Computed values

Crystal & Space group & Case & Theory & Remark & Result \\
\hline
W$_{2}$C (ditungsten carbide) & P$\bar{3}$1m & Ir impurity, rich limits from the elemental reference phases or the onset of spontaneous vacancy formation, neglecting secondary compound phases & RPBE on r2SCAN geometries & the same calculation in r2SCAN missed its lab check & equilibrium activation energy of diffusion by W vacancies, from its most stable site (W-rich) 3.83 eV; equilibrium activation energy of diffusion by W vacancies, from its most stable site (C-rich) 3.78 eV \\
gas-phase dissociative ionization e⁻ + Ti(NMe2)2(OH) → Ti(NMe2)(OH) + NMe2⁺ (rearranged) + 2 e⁻ & - & - & ωB97M-V//ωB97X-D3(BJ) & not checked against measurements & thermochemical threshold energy at 0 K 9.27 eV \\
low-density a-InGaZnO$_{4}$ model with ρ = 4.75 g·cm⁻³ & - & random O atom, non-defective & r2SCAN with half a core hole & such values missed their lab check; a learned potential made the glass & centroid of the O K-edge absorption (over 528 to 548 eV, with 1 eV broadening, calibrated to ZnO's measured peak, mean over 64 sites) 538.84 eV; centroid of the O K-edge absorption (over 528 to 548 eV, with 1 eV broadening, calibrated to ZnO's measured peak, lowest of 64 sites) 538.20 eV; centroid of the O K-edge absorption (over 528 to 548 eV, with 1 eV broadening, calibrated to ZnO's measured peak, highest of 64 sites) 539.54 eV; scatter (1σ) of the centroid of the O K-edge absorption (over 64 sites) 0.28 eV; centroid of the O K-edge absorption (over 528 to 548 eV, with 1 eV broadening, calibrated to ZnO's measured peak, mean over the 7 sites where it's bonded to 2 Ga and 1 Zn) 539.09 eV; centroid of the O K-edge absorption (over 528 to 548 eV, with 1 eV broadening, calibrated to ZnO's measured peak, mean over the 9 sites where it's bonded to 2 In and 1 Ga) 538.75 eV \\
hydroxylated rutile SnO2(110), with 4.7 terminal OH and 4.7 bridging OH per nm² & - & O atom (in CHO2; bonded to C, and to Sn of the surface) of the adsorbed product of the step OH* + HCOOH → O2CH* + H2O, coverage 0.78 per nm² & PBEsol ΔSCF on r2SCAN+rVV10 geometries & its lab check passed, but had no case like this; the product may have lower forms & core-level O 1s binding energy (from the vacuum level of the adsorbate-free surface, calibrated to one measured line) 537.36 eV; core-level O 1s binding-energy shift (relative to the substrate's own line) 1.42 eV \\
a-InGaO (In:Ga = 1:1) & - & Ga atom (bonded to 5 O; 2.06 Å from the defect) at an O vacancy (charge +2; the missing O was bonded to 1 In and 2 Ga; nearest metals Ga at 2.1 Å, In at 2.3 Å, Ga at 2.4 Å, Ga at 3.0 Å and In at 3.5 Å) & LAK on r2SCAN geometries & such values missed their lab check; a learned potential made the glass & quadrupole coupling C_Q of ⁷¹Ga 12.2 MHz \\
Si(100)-(2×1):H with one H bonded to each Si of every dimer & - & gain peak (mostly the antisymmetric C-H stretch of CH2 bonded to C and Si) in the infrared difference spectrum (after less before, reacting groups only, field normal to the surface, 20 cm-1 line width) of the step Si-H* + Si(nPr)Cl3 → Si-Si(nPr)Cl2* + HCl, simulation cell of 1.2 nm² & r2SCAN+rVV10 & not checked against measurements; the product may have lower forms & infrared intensity gained (per cell, as that of one line of the same height) 1.9 km/mol \\
AlN(0001) surface with three F atoms per four surface Al atoms & - & surface Al atom (bonded to F and 3 N; 1.7 Å below the adsorbate-free surface's top heavy atom; one of 2 alike) beside intact adsorbed ZrCl4, at a coverage of 1.00/nm² & r2SCAN ΔSCF on r2SCAN+rVV10 geometries & its lab check passed, but had no case like this; the slab has an unscreened polarization field; the slab's own field lowers the top's lines by roughly 0.55 eV against the substrate's; a bond of the surface opens & core-level Al 2p3/2 binding-energy shift (relative to the substrate's own line) -0.31 eV; initial-state part of the Al 2p3/2 shift (relative to the substrate's own line) -0.70 eV \\
the gas-phase protolysis Co(EtCp)2 + HCl → Co(EtCp)Cl + EtCpH & - & EtCpH: 1-ethylcyclopentadiene & PW6B95-D3(BJ) on a saddle from the learned potential OrbMol-v2 & not checked against measurements; DFT didn't confirm this saddle & transition-state electronic energy relative to the separated reactants (doublet path, step 1 of 2) 58.7 kJ/mol \\
a 5-layer stack of MoSe2 in AbA BcB CaC BcB AbA stacking & - & sites lettered from the bottom, anions in capitals & r2SCAN+rVV10 & - & spacing between the facing atomic planes of layers 1 and 2 (from the bottom) 3.249 Å; spacing between the facing atomic planes of layers 2 and 3 (from the bottom) 3.243 Å; spacing between the facing atomic planes of layers 3 and 4 (from the bottom) 3.243 Å; spacing between the facing atomic planes of layers 4 and 5 (from the bottom) 3.249 Å \\
anatase titanium dioxide & - & point defect Mn$_{Ti}$, charge 0, spin 3/2, about D2d symmetry, nucleus: O with 1 Mn at 1.89 Å and 2 Ti at 1.94 to 1.95 Å, 1.89 Å from the atom with the most spin, mean of 2 alike & PBEsol on HSE06 geometries & - & isotropic ¹⁷O hyperfine coupling a 0.08 MHz; axial ¹⁷O hyperfine coupling b (A∥ = a + 2b) 2.82 MHz; quadrupole coupling eQVzz/h of ¹⁷O 2.17 MHz; net spin on the atom (in its Voronoi cell) 0.032 electrons \\
reaction Al(N(CH3)2)* → Al* + N(CH3)2* on Al/Cu-terminated θ-CuAl2(101) & - & - & RPBE//rev-vdW-DF2 & - & activation barrier from the adsorbed reactant 0.44 eV \\
A-lanthanum oxide & - & point defect Ge$_{La}$, charge 0, spin 1/2, about C3v symmetry, nucleus: La with 7 O at 2.35 to 2.67 Å, 3.48 Å from the atom with the most spin, mean of 3 alike & r2SCAN on HSE06 geometries & this charge is never the stable one & net spin on the atom (in its Voronoi cell) 0.006 electrons \\
BF$_{3}$* on Rh(100) & - & - & optB88-vdW//rev-vdW-DF2 & the same calculation in rev-vdW-DF2 missed its lab check & adsorption energy (negative if bound) -0.27 eV; formation energy (against HF(g), BH3(g) and H2(g)) -4.50 eV \\
GaAl3P4 & P-43m & interstitial Li, an ordered alloy & HSE06 & a lower state may be missing; this method missed its lab check & highest stable charge 1 e; lowest stable charge 0.00 e \\
NbC (niobium carbide) & Fm$\bar{3}$m & beryllium diffusion by exchange with a vacancy, occupying the Nb lattice site, associated with a missing Nb atom & PBEsol on r2SCAN geometries & not checked against measurements; the ideal crystal is unstable in this method; activation energies built on it missed their lab check & migration barrier (in all three dimensions) 3.07 eV; top of the highest hop in which the guest moves (above the lowest guest-vacancy pair) 1.86 eV \\
hexacoordinate site on the (01$\bar{1}$2) face of GaF$_{3}$ & - & reaction Ga(HCOO)* + F* + HCOOH(g) → Ga(HCOO)2* + HF(g) at a top Ga atom (originally bonded to 6 F), cell area 2.01 nm² & ωB97M-V//r2SCAN+rVV10 & not checked against measurements; a state may be metastable & reaction energy of the ligand's uptake -0.45 eV \\